Relaxed structures from a DFT study of V on Al's site at the threading mixed (a+c) dislocation in AlN (P63mc)

They can include metastable forms and reference structures, such as a clean host or a free molecule. Learned potentials proposed many of the starting structures, and made any amorphous part.

The defect in the dipole's cell (Al335N336V, charge -1, net moment 3 μB), relaxed in r2SCAN:
672
Lattice="18.421 -18.8895 1.8583 18.7425 18.8895 -2.6399 0 0 9.9566" pbc="T T T"
N 16.72 11.74 -1.463
N 22.896 11.656 -1.542
Al 27.488 7.231 -1.405
N 19.837 11.698 -1.419
Al 25.938 9.852 -1.266
N 21.566 14.376 -1.271
N 15.364 14.49 -1.291
Al 13.503 9.953 -1.157
N 18.49 14.421 -1.224
Al 24.434 7.207 -1.08
Al 26.068 4.576 -1.046
Al 15.111 7.21 -1
Al 22.875 9.872 -0.997
Al 24.462 12.519 -1.015
N 20.393 17.099 -0.962
Al 18.258 7.217 -0.884
Al 21.366 7.202 -0.911
Al 16.656 9.924 -0.938
Al 19.786 9.896 -0.888
Al 15.152 12.654 -0.91
N 17.312 17.157 -0.941
Al 27.886 2.023 -0.779
Al 16.833 4.518 -0.799
Al 19.957 4.519 -0.772
Al 23.035 4.519 -0.846
Al 18.303 12.602 -0.782
Al 21.407 12.57 -0.816
Al 31.394 1.26 -0.677
Al 24.843 1.846 -0.684
Al 34.497 1 -0.627
Al 18.679 1.82 -0.582
Al 21.766 1.818 -0.609
Al 16.968 15.332 -0.566
Al 20.076 15.284 -0.561
Al 29.587 -0.503 -0.548
Al 26.666 -0.813 -0.416
N 31.875 4.68 -0.289
Al 18.901 18.009 -0.259
Al 9.44 0.453 -0.072
Al 33.414 3.708 -0.085
N 30.52 -4.237 0.048
N 7.094 4.411 -0.015
Al 28.682 -3.468 0.062
Al 6.551 0.776 0.057
Al 3.495 0.865 0.069
Al 13.179 -3.684 0.238
N 28.988 4.633 0.337
N 8.834 7.093 0.297
Al 5.43 3.535 0.39
N 10.402 9.901 0.439
Al 30.395 -6.119 0.515
N 10.376 4.268 0.481
N 27.441 7.245 0.475
N 8.721 -4.671 0.638
Al 8.62 3.434 0.602
N 11.966 7.114 0.65
N 25.899 9.878 0.619
Al 11.769 -6.377 0.714
Al 30.559 3.852 0.745
Al 7.195 6.206 0.698
N 7.174 -7.279 0.796
N 26.054 4.556 0.835
N 24.415 7.209 0.807
N 13.523 9.942 0.761
N 32.654 -1.565 0.941
Al 29.021 6.39 0.894
N 15.127 7.194 0.913
N 22.852 9.887 0.895
N 24.414 12.558 0.873
Al 10.257 -9.025 0.982
Al 10.275 -3.88 1.006
N 13.677 4.412 0.963
N 23.043 4.507 1.047
Al 10.364 6.127 1.04
N 18.269 7.211 1.02
N 21.365 7.201 0.985
Al 27.473 9.001 1.045
N 16.666 9.929 0.971
N 19.78 9.906 1.012
N 15.155 12.67 0.998
Al 32.218 -3.427 1.055
N 27.93 1.948 1.106
N 16.853 4.497 1.109
N 19.972 4.507 1.129
N 18.288 12.621 1.121
N 21.375 12.596 1.081
Al 8.746 -6.42 1.208
N 5.825 -4.579 1.172
N 31.405 1.404 1.221
N 24.863 1.823 1.214
Al 11.937 8.979 1.189
N 29.559 -0.547 1.329
N 34.496 1.04 1.278
N 12.499 1.611 1.329
N 15.604 1.764 1.313
N 18.698 1.802 1.32
N 21.785 1.802 1.291
Al 25.983 6.342 1.31
N 20.023 15.32 1.338
N 16.915 15.36 1.334
Al 27.626 3.738 1.391
Al 13.555 6.263 1.416
Al 24.408 8.982 1.374
Al 13.506 11.789 1.36
N 7.795 -1.973 1.502
N 20.518 -0.907 1.524
N 23.597 -0.9 1.501
N 26.659 -0.839 1.478
Al 12.159 3.442 1.54
Al 22.927 6.305 1.544
Al 15.072 9.03 1.461
Al 22.91 11.651 1.546
N 4.728 -1.839 1.611
N 11.317 -1.334 1.634
N 14.349 -0.995 1.636
N 17.435 -0.918 1.566
Al 34.262 -0.8 1.634
Al 24.615 3.63 1.636
Al 16.712 6.319 1.597
Al 19.837 6.313 1.635
Al 18.218 9.018 1.587
Al 21.33 8.99 1.557
Al 16.686 11.734 1.612
N 18.853 18.05 1.639
N 22.322 -14.39 1.713
N 19.208 -14.338 1.732
Al 7.385 -3.753 1.733
N 19.237 -3.614 1.749
N 22.331 -3.619 1.72
Al 15.32 3.586 1.716
Al 21.547 3.611 1.748
Al 19.826 11.689 1.66
Al 15.234 14.473 1.708
N 25.454 -3.595 1.763
Al 31.318 -0.524 1.757
N 9.413 0.483 1.791
Al 18.449 3.616 1.773
N 33.389 3.786 1.786
Al 18.442 14.395 1.841
Al 21.543 14.355 1.811
N 16.154 -14.267 1.892
N 20.931 -11.688 1.873
N 24.077 -11.74 1.928
N 22.545 -9.023 1.929
N 20.934 -6.319 1.87
N 24.057 -6.326 1.899
N 16.171 -3.634 1.864
N 6.559 0.814 1.947
Al 23.369 0.915 1.926
Al 26.466 0.987 1.861
Al 29.556 1.342 1.895
Al 18.84 -17.977 1.956
N 17.835 -11.645 1.976
N 19.428 -8.993 1.958
N 25.689 -9.035 2.044
N 17.84 -6.309 1.961
Al 4.396 -3.647 1.988
N 28.632 -3.485 1.953
Al 14.126 0.836 2.01
N 3.511 0.894 1.967
Al 17.195 0.899 1.988
Al 20.279 0.906 1.968
Al 33.028 2.004 2.035
N 16.343 -8.98 2.135
N 27.207 -6.276 2.061
N 13.152 -3.76 2.105
Al 17.274 17.119 2.128
Al 20.359 17.072 2.112
Al 20.731 -15.299 2.218
N 14.778 -6.342 2.188
Al 19.015 -1.802 2.204
Al 22.098 -1.802 2.171
Al 25.189 -1.769 2.169
Al 28.281 -1.645 2.161
Al 11.172 0.523 2.178
Al 17.664 -15.256 2.303
N 14.77 -11.607 2.255
Al 15.945 -1.824 2.282
Al 9.483 -1.483 2.334
Al 6.342 -1.021 2.283
Al 3.241 -0.927 2.343
N 5.45 3.568 2.297
Al 22.473 -12.619 2.425
N 30.404 -6.18 2.421
Al 20.809 -4.508 2.369
Al 23.923 -4.5 2.379
Al 12.898 -1.97 2.397
Al 19.374 -12.582 2.454
Al 20.982 -9.904 2.51
Al 24.104 -9.932 2.549
N 13.268 -8.975 2.454
Al 19.404 -7.2 2.523
Al 22.504 -7.213 2.486
Al 17.738 -4.506 2.452
Al 27.085 -4.425 2.499
N 8.632 3.434 2.491
N 30.422 3.724 2.516
Al 16.319 -12.537 2.648
Al 17.901 -9.88 2.621
Al 25.644 -7.199 2.582
N 11.717 -6.346 2.593
N 7.219 6.219 2.607
N 11.727 -11.6 2.675
Al 27.246 -9.949 2.739
Al 16.345 -7.204 2.695
Al 14.719 -4.553 2.656
Al 8.19 1.593 2.65
Al 5.108 1.74 2.659
Al 2.024 1.798 2.666
Al 28.798 -7.129 2.835
N 10.148 -3.666 2.776
Al 31.963 4.612 2.823
N 28.959 6.361 2.775
Al 14.841 -9.857 2.886
N 10.207 -8.999 2.863
N 27.425 8.978 2.929
Al 13.297 -12.487 3.049
Al 13.298 -7.212 3.015
Al 30.377 -4.329 2.991
N 32.149 -3.442 2.97
Al 7.097 4.373 3.048
N 10.419 6.123 2.963
N 8.691 -6.366 3.087
Al 11.706 -4.558 3.108
N 11.972 8.96 3.107
N 25.929 6.312 3.196
Al 11.789 -9.859 3.272
N 27.525 3.672 3.256
N 13.585 6.244 3.327
N 24.371 8.967 3.263
N 13.541 11.804 3.272
N 12.143 3.449 3.433
N 22.887 6.282 3.439
Al 8.804 7.086 3.359
N 15.094 9.026 3.371
N 22.895 11.656 3.436
Al 10.264 -7.253 3.456
N 34.213 -0.774 3.523
N 24.548 3.593 3.527
Al 29.095 4.613 3.456
N 16.709 6.304 3.503
N 19.813 6.297 3.535
N 18.218 9.018 3.49
N 21.313 8.984 3.453
Al 10.368 9.906 3.509
N 16.703 11.759 3.52
N 7.285 -3.668 3.599
N 31.291 -0.537 3.629
N 15.299 3.563 3.623
N 21.499 3.581 3.647
Al 10.422 4.301 3.567
Al 27.488 7.231 3.574
N 19.832 11.7 3.559
N 18.415 3.59 3.677
Al 11.949 7.135 3.711
Al 25.938 9.852 3.712
N 18.485 14.423 3.745
N 21.564 14.376 3.705
N 15.32 14.546 3.651
Al 8.838 -4.63 3.756
N 23.315 0.88 3.828
N 26.413 0.953 3.762
N 29.518 1.304 3.783
Al 13.494 9.965 3.826
N 18.852 -17.948 3.858
Al 7.22 -7.263 3.893
N 4.328 -3.602 3.879
N 14.099 0.8 3.905
N 17.158 0.865 3.888
N 20.233 0.873 3.869
N 33.015 2.046 3.914
Al 26.067 4.576 3.931
Al 24.434 7.207 3.899
N 28.223 -1.683 4.05
Al 32.606 -1.698 3.989
Al 13.655 4.458 4.024
Al 15.109 7.214 3.977
Al 16.648 9.934 4.04
Al 22.874 9.872 3.981
Al 24.462 12.519 3.963
N 20.392 17.1 4.014
N 17.31 17.167 4.034
N 20.746 -15.273 4.121
N 18.969 -1.836 4.103
N 22.05 -1.834 4.072
N 25.14 -1.803 4.07
N 11.153 0.552 4.053
Al 23.034 4.519 4.132
Al 18.256 7.22 4.093
Al 21.365 7.203 4.068
Al 19.784 9.898 4.09
Al 15.125 12.687 4.058
N 17.668 -15.226 4.198
N 15.902 -1.863 4.179
N 9.426 -1.381 4.236
N 6.284 -0.967 4.186
N 3.186 -0.881 4.243
Al 27.883 2.02 4.196
Al 16.832 4.52 4.179
Al 19.955 4.521 4.206
Al 18.299 12.606 4.196
Al 21.406 12.57 4.162
N 22.482 -12.599 4.327
Al 5.835 -4.601 4.269
N 17.691 -4.535 4.345
N 20.768 -4.532 4.268
N 23.88 -4.527 4.283
N 12.878 -2.025 4.276
Al 34.473 0.975 4.338
Al 31.385 1.239 4.296
Al 24.838 1.849 4.293
N 19.371 -12.563 4.351
N 20.973 -9.899 4.41
N 19.374 -7.211 4.418
N 22.485 -7.225 4.389
N 27.014 -4.469 4.394
Al 29.561 -0.516 4.441
Al 12.501 1.679 4.399
Al 15.588 1.796 4.387
Al 18.677 1.821 4.396
Al 21.763 1.819 4.369
Al 16.987 15.343 4.408
Al 20.079 15.285 4.414
N 16.302 -12.512 4.534
N 17.877 -9.873 4.514
N 24.107 -9.932 4.457
N 25.634 -7.222 4.493
N 14.655 -4.589 4.54
N 8.139 1.655 4.541
Al 17.365 -17.038 4.584
N 16.3 -7.217 4.584
Al 7.74 -2.046 4.6
Al 17.419 -0.893 4.644
Al 20.498 -0.89 4.602
Al 23.576 -0.881 4.581
Al 26.64 -0.806 4.563
N 1.98 1.841 4.566
N 5.067 1.786 4.559
N 27.263 -9.971 4.656
N 28.794 -7.179 4.746
Al 4.693 -1.87 4.688
Al 11.288 -1.213 4.729
Al 14.336 -0.952 4.712
N 31.876 4.674 4.689
Al 18.907 18.013 4.72
Al 19.243 -14.374 4.814
Al 22.342 -14.42 4.787
N 14.802 -9.861 4.771
N 30.14 -4.4 4.802
Al 19.224 -3.597 4.829
Al 22.307 -3.602 4.796
Al 25.414 -3.574 4.842
N 13.255 -12.496 4.926
N 13.24 -7.238 4.899
Al 20.927 -6.306 4.947
Al 16.171 -3.608 4.95
Al 9.439 0.453 4.907
Al 33.412 3.697 4.891
Al 16.211 -14.312 4.985
Al 24.073 -11.751 4.997
Al 20.945 -11.701 4.951
Al 19.44 -8.991 5.04
Al 22.541 -9.02 5.003
Al 17.847 -6.296 5.045
Al 24.039 -6.309 4.971
N 11.621 -4.638 4.977
Al 28.544 -3.488 5.003
Al 6.549 0.776 5.035
Al 3.49 0.865 5.046
N 7.093 4.411 4.963
Al 17.871 -11.661 5.063
Al 25.671 -9.031 5.112
Al 27.175 -6.251 5.126
N 11.742 -9.88 5.154
Al 16.371 -8.979 5.224
Al 13.178 -3.684 5.216
Al 14.826 -11.63 5.349
N 10.206 -7.283 5.335
Al 14.8 -6.323 5.283
N 28.994 4.629 5.317
N 8.833 7.092 5.277
Al 5.428 3.535 5.368
N 10.397 9.901 5.426
Al 13.312 -8.989 5.549
Al 30.309 -6.122 5.499
N 10.377 4.268 5.46
N 27.443 7.244 5.454
N 8.72 -4.671 5.616
Al 8.62 3.435 5.581
N 11.967 7.116 5.629
N 25.9 9.877 5.597
Al 11.768 -6.378 5.692
Al 30.565 3.837 5.724
Al 7.194 6.206 5.677
N 13.53 9.947 5.741
Al 11.788 -11.629 5.774
N 7.173 -7.279 5.774
N 26.053 4.558 5.812
N 24.415 7.209 5.785
N 32.655 -1.54 5.91
N 13.677 4.412 5.941
Al 29.023 6.387 5.872
N 15.128 7.195 5.89
N 16.667 9.93 5.947
N 22.853 9.886 5.873
N 24.416 12.557 5.85
Al 10.257 -9.026 5.96
Al 10.275 -3.881 5.984
N 23.042 4.508 6.025
Al 10.365 6.129 6.018
N 18.269 7.211 5.997
N 21.365 7.201 5.963
Al 27.474 9 6.023
N 19.782 9.904 5.989
N 15.171 12.704 5.969
N 5.825 -4.579 6.15
N 27.926 1.952 6.081
N 16.853 4.497 6.087
N 19.972 4.507 6.107
N 18.297 12.623 6.099
N 21.379 12.595 6.059
Al 8.745 -6.42 6.186
N 34.493 1.055 6.244
N 31.399 1.421 6.191
N 24.859 1.828 6.193
Al 11.94 8.984 6.165
Al 32.403 -3.321 6.337
N 29.548 -0.53 6.316
N 12.499 1.612 6.307
N 15.603 1.764 6.291
N 18.697 1.802 6.299
N 21.783 1.803 6.27
Al 25.984 6.342 6.288
Al 13.508 11.811 6.323
N 20.048 15.322 6.314
N 16.99 15.371 6.312
Al 27.626 3.741 6.366
Al 13.556 6.264 6.394
Al 15.074 9.031 6.438
Al 24.409 8.982 6.352
N 17.32 -16.998 6.48
N 7.794 -1.972 6.479
N 17.433 -0.918 6.545
N 20.515 -0.907 6.503
N 23.59 -0.899 6.48
N 26.639 -0.821 6.456
Al 12.159 3.443 6.518
Al 22.927 6.305 6.522
Al 21.332 8.989 6.535
Al 22.913 11.649 6.524
N 4.727 -1.838 6.589
N 11.317 -1.334 6.612
N 14.348 -0.995 6.614
Al 34.278 -0.773 6.611
Al 24.613 3.632 6.614
Al 16.712 6.319 6.575
Al 19.837 6.313 6.613
Al 18.219 9.018 6.564
Al 16.691 11.734 6.582
Al 19.831 11.686 6.638
N 18.877 18.057 6.618
N 22.32 -14.392 6.692
N 19.204 -14.341 6.71
Al 7.385 -3.754 6.711
N 19.233 -3.614 6.728
N 22.321 -3.62 6.7
N 25.422 -3.595 6.748
Al 31.31 -0.508 6.734
Al 15.32 3.586 6.694
Al 21.547 3.611 6.727
N 20.931 -6.32 6.848
N 16.17 -3.634 6.843
N 9.412 0.484 6.77
Al 26.461 0.997 6.841
Al 18.448 3.616 6.752
N 33.388 3.79 6.764
Al 18.483 14.394 6.829
Al 21.557 14.353 6.79
Al 15.368 14.472 6.774
Al 18.83 -17.982 6.933
N 16.151 -14.272 6.87
N 20.929 -11.69 6.851
N 24.076 -11.741 6.906
N 19.427 -8.994 6.937
N 22.543 -9.025 6.908
N 17.839 -6.309 6.94
N 24.051 -6.327 6.878
N 28.497 -3.434 6.853
N 6.558 0.815 6.925
N 3.51 0.895 6.945
Al 20.278 0.906 6.947
Al 23.367 0.916 6.905
Al 29.552 1.354 6.876
N 17.834 -11.647 6.955
N 25.688 -9.035 7.023
N 27.197 -6.268 7.041
Al 4.396 -3.647 6.965
Al 14.126 0.836 6.988
Al 17.194 0.899 6.967
Al 33.027 2.01 7.017
N 16.342 -8.981 7.113
N 13.152 -3.76 7.083
Al 25.184 -1.768 7.147
Al 28.26 -1.638 7.122
Al 17.307 17.129 7.111
Al 20.374 17.072 7.092
Al 20.728 -15.3 7.196
N 14.769 -11.609 7.233
N 14.778 -6.343 7.167
Al 19.013 -1.803 7.183
Al 22.095 -1.802 7.15
Al 11.172 0.523 7.156
Al 17.659 -15.263 7.279
Al 20.804 -4.509 7.349
Al 15.944 -1.824 7.261
Al 9.484 -1.483 7.312
Al 6.342 -1.02 7.261
Al 3.242 -0.926 7.321
N 5.451 3.569 7.275
Al 19.372 -12.584 7.432
Al 22.472 -12.62 7.403
N 13.268 -8.976 7.433
N 30.39 -6.205 7.405
Al 17.736 -4.507 7.431
Al 23.912 -4.502 7.361
Al 12.897 -1.97 7.376
Al 20.981 -9.905 7.489
Al 24.103 -9.932 7.527
Al 19.402 -7.202 7.501
Al 22.502 -7.215 7.464
Al 27.078 -4.411 7.476
N 8.632 3.435 7.47
N 30.423 3.725 7.498
Al 16.317 -12.54 7.626
Al 17.9 -9.882 7.6
Al 25.643 -7.197 7.557
N 11.718 -6.347 7.571
Al 14.718 -4.553 7.634
Al 8.189 1.594 7.628
Al 5.108 1.741 7.638
Al 2.025 1.8 7.644
N 7.221 6.223 7.586
N 11.729 -11.602 7.653
Al 27.244 -9.948 7.72
Al 16.344 -7.205 7.673
N 10.208 -9 7.841
Al 28.799 -7.119 7.812
N 10.149 -3.666 7.754
Al 31.962 4.616 7.801
N 28.959 6.363 7.753
Al 14.841 -9.859 7.864
V 30.459 -4.162 7.933
N 10.419 6.125 7.941
N 27.425 8.979 7.907
Al 13.297 -12.492 8.026
Al 13.298 -7.213 7.994
Al 7.097 4.375 8.026
N 8.692 -6.367 8.065
Al 11.707 -4.559 8.086
N 11.977 8.962 8.082
N 32.417 -3.287 8.178
N 27.525 3.672 8.232
N 25.929 6.312 8.175
N 24.372 8.966 8.241
N 13.573 11.786 8.245
Al 11.79 -9.861 8.25
N 13.585 6.244 8.305
Al 8.807 7.091 8.338
N 15.1 9.019 8.35
Al 10.265 -7.254 8.434
N 12.142 3.449 8.411
Al 29.094 4.615 8.433
N 22.888 6.281 8.417
N 21.315 8.983 8.432
N 34.277 -0.72 8.501
N 24.55 3.592 8.507
Al 10.422 4.302 8.545
N 16.711 6.301 8.481
N 19.815 6.295 8.513
N 18.223 9.012 8.468
Al 10.384 9.921 8.484
N 7.289 -3.669 8.577
N 31.324 -0.507 8.601
N 15.299 3.562 8.601
N 21.501 3.58 8.626
Al 8.84 -4.63 8.733
N 26.422 0.951 8.745
N 18.416 3.589 8.656
Al 11.949 7.135 8.688
N 18.851 -17.945 8.835
N 20.235 0.873 8.848
N 23.32 0.879 8.807
N 29.525 1.316 8.765
Al 7.222 -7.264 8.871
N 4.337 -3.602 8.857
N 14.099 0.8 8.884
N 17.159 0.865 8.866
N 33.027 2.059 8.899
N 28.265 -1.689 9.034
Al 32.695 -1.594 9.01
N 11.155 0.552 9.031
Al 13.655 4.458 9.002
N 20.746 -15.271 9.099
N 18.973 -1.836 9.082
N 22.06 -1.834 9.052
N 25.161 -1.803 9.051
N 17.668 -15.223 9.174
Al 5.84 -4.602 9.247
N 20.778 -4.531 9.248
N 15.903 -1.863 9.157
N 9.428 -1.381 9.214
N 6.289 -0.967 9.164
N 3.196 -0.879 9.221
N 19.372 -12.562 9.329
N 22.484 -12.597 9.305
N 17.694 -4.535 9.324
N 23.91 -4.524 9.268
N 12.879 -2.025 9.254
N 20.975 -9.897 9.388
N 24.112 -9.928 9.435
N 19.377 -7.21 9.397
N 22.492 -7.222 9.368
N 27.12 -4.449 9.405
Al 12.501 1.68 9.377
Al 15.588 1.795 9.366
N 16.303 -12.511 9.512
N 17.878 -9.872 9.492
N 25.652 -7.211 9.472
N 14.656 -4.588 9.518
N 8.14 1.655 9.52
N 1.987 1.844 9.544
N 5.07 1.787 9.537
Al 17.365 -17.033 9.561
N 27.271 -9.958 9.637
N 16.301 -7.216 9.562
Al 7.743 -2.047 9.579
Al 17.421 -0.894 9.622
Al 20.503 -0.891 9.581
Al 23.588 -0.883 9.558
N 14.803 -9.86 9.749
N 28.838 -7.133 9.737
Al 4.7 -1.871 9.667
Al 11.289 -1.213 9.707
Al 14.337 -0.952 9.69
Al 19.243 -14.373 9.792
Al 22.343 -14.418 9.766
Al 19.229 -3.597 9.807
Al 22.323 -3.602 9.774
Al 25.458 -3.57 9.817
N 13.255 -12.494 9.904
Al 20.946 -11.7 9.93
N 13.241 -7.238 9.878
Al 20.931 -6.306 9.926
Al 16.173 -3.608 9.928
Al 16.212 -14.309 9.963
Al 17.871 -11.66 10.041
Al 24.074 -11.748 9.975
Al 19.441 -8.99 10.018
Al 22.543 -9.018 9.982
Al 17.849 -6.296 10.023
Al 24.048 -6.308 9.951
N 11.622 -4.637 9.955
N 11.742 -9.879 10.132
Al 25.675 -9.025 10.091
Al 27.197 -6.247 10.112
Al 16.372 -8.978 10.202
Al 14.827 -11.628 10.326
N 10.207 -7.283 10.314
Al 14.8 -6.323 10.261
Al 13.312 -8.988 10.527
Al 11.788 -11.628 10.752
N 17.335 -16.984 11.459
